Calculated properties

DFT (r2SCAN) gives K2MgSn (P21/m) (temperature: 300) a lattice thermal conductivity in its best direction at 300 K by the Boltzmann equation in r2SCAN of 1.53 W/(m K), a mean lattice thermal conductivity with one isotope of each element at 300 K by the Boltzmann equation in r2SCAN of 0.92 W/(m K), a share of the heat-carrying phonons' scattering that is by four-phonon collisions at 300 K by the Boltzmann equation in r2SCAN of 12.0 %, a free path beyond which half of the heat is carried at 300 K by the Boltzmann equation in r2SCAN of 9.8 nm, a lattice thermal conductivity along a at 300 K by the Boltzmann equation in r2SCAN of 0.56 W/(m K) and a lattice thermal conductivity along b at 300 K by the Boltzmann equation in r2SCAN of 1.53 W/(m K).
DFT (r2SCAN) gives CsMgSb (P4/nmm) (temperature: 300) a lattice thermal conductivity in its best direction at 300 K by the Boltzmann equation in r2SCAN of 2.83 W/(m K), a mean lattice thermal conductivity with one isotope of each element at 300 K by the Boltzmann equation in r2SCAN of 2.17 W/(m K), a share of the heat-carrying phonons' scattering that is by four-phonon collisions at 300 K by the Boltzmann equation in r2SCAN of 11.0 %, a free path beyond which half of the heat is carried at 300 K by the Boltzmann equation in r2SCAN of 24.5 nm, a lattice thermal conductivity along a at 300 K by the Boltzmann equation in r2SCAN of 2.83 W/(m K) and a lattice thermal conductivity along b at 300 K by the Boltzmann equation in r2SCAN of 2.83 W/(m K).
DFT (r2SCAN) predicts that Sr2LaW2N6 (I4/mmm) (temperature: 300) (remark: without scattering by electrons; metallic, and in good metals electrons carry most of the heat; the lattice part leaves out scattering by electrons, so may be too high) has a lattice thermal conductivity in its best direction at 300 K by the Boltzmann equation in r2SCAN of 13.83 W/(m K), a mean lattice thermal conductivity with one isotope of each element at 300 K by the Boltzmann equation in r2SCAN of 11.27 W/(m K), a lattice thermal conductivity along a at 300 K by the Boltzmann equation in r2SCAN of 13.83 W/(m K), a lattice thermal conductivity along b at 300 K by the Boltzmann equation in r2SCAN of 13.83 W/(m K) and a lattice thermal conductivity along c at 300 K by the Boltzmann equation in r2SCAN of 5.96 W/(m K).